With DFT (r2SCAN), we obtain for Cs5HF4 (space group C2/m) a volume per atom of 28.0 A^3/atom.

With TASK, we obtain for C7H4BrNS (space group P21) (at 3 GPa) a calculated band gap Eg of 2.78 eV.